Task: estimate the HSE06 result for BaSrCa2Ge2 [Pmn21].
Answer: density 3.855 g/cm³, avg. NN distance r_NN 3.180 Å, a 5.028 Å, cell parameter along the b axis 8.366 Å, cell length c 9.222 Å and mean Ge-site bond distance (CN = 9) 3.360 Å

Task: estimate the GFN1-xTB (tight binding) result for Si₄SnGe₃ [P1].
Answer: volume per atom 23.8 A^3/atom

Task: estimate the vdW-DF2 result for PtCuAl₂ [I4/mmm].
Answer: formation energy -0.58 eV/atom

Measurements on unstrained PbO (litharge (α, tetragonal), P4/nmm) find a band gap of 1.9 eV.
Q: What does LDA give for PbO [Fm-3m] (on the lattice of BaO)?
A: The calculated band gap is 0.00 eV.

Task: estimate the PBEsol result for Ba2ScAgO4 [P4/mmm].
Answer: minimum optical phonon frequency ω_min at the Γ point (imaginary modes negative) 76.48 cm⁻¹, mean electronic dielectric constant ε_∞ 4.915, lattice thermal conductivity (κ_xx + κ_yy + κ_zz)/3 at 300 K 2.779 W/m-K, in-plane (⊥ c) lattice thermal conductivity at 300 K 3.064 W/m-K, lattice thermal conductivity in the c direction at 300 K 2.208 W/m-K and lattice thermal conductivity (κ_xx + κ_yy + κ_zz)/3 at 300 K with one isotope per element 2.782 W/m-K

Task: estimate the LDA result for Mn₂CoIn [F4̄3m] (biaxially strained by -0.5% in the (111) plane) (remark: not the ground state).
Answer: density of electronic states g(E) within roughly 0.2 eV on either side of the Fermi level 0.897 states/eV per atom, Fermi velocity averaged over the Fermi surface 2.622 10⁵ m/s, spin polarisation near the Fermi level -39.35 % and largest single-site spin moment (m_max) 3.273 μB

Task: estimate the MACE-MPA-0 (machine-learned potential) result for TaV₃Ga₂C₂ [P3m1].
Answer: formation energy -0.54 eV/atom

Q: What does HSE06+D3 give for BCl [P4₂/nmc] (pressurized to 1 GPa)?
A: The calculated band gap is 4.11 eV.

Q: What does optPBE-vdW give for ZrSn₃S₆Te₂ [P3m1]?
A: The volume per atom is 26.3 A^3/atom.

Task: estimate the vdW-DF3-opt1 result for Ti₂Zn₂Sn [Cmmm].
Answer: density of electronic states g(E) within roughly 0.2 eV on either side of the Fermi level 0.703 states/eV per atom

Q: What does r2SCAN+D4 give for RbNaCd₂P₂ [P4mm]?
A: The volume per atom is 25.7 A^3/atom.

Task: estimate the HSE06 result for LuSc₃In₂N₆ [P3m1].
Answer: calculated band gap 1.50 eV

Q: What does PBEsol give for VW2MoSi8 [Pmmm]?
A: The density of electronic states g(E) within roughly 0.4 eV on either side of the Fermi level is 0.256 states/eV per atom, the shear modulus (VRH average) is 173.1 GPa, the Young's modulus (Voigt–Reuss–Hill average) is 410.2 GPa, the Poisson's ratio from the Hill-averaged bulk and shear moduli is 0.185, the v_L (polycrystal) is 7.579 km s⁻¹ and the aggregate shear-wave velocity V_S is 4.713 km s⁻¹.

Task: estimate the PET-OMat-S (machine-learned potential) result for SrMgSb [I4/mmm].
Answer: minimum optical phonon frequency ω_min at the Γ point (imaginary modes negative) 64.17 cm⁻¹

Task: estimate the PET-OMAD-S (machine-learned potential) result for Zn4S2SeTe [Cm].
Answer: formation energy -0.64 eV/atom

Task: estimate the RPA@r2SCAN result for CaMgS₂ [R3̄m].
Answer: formation energy -2.14 eV/atom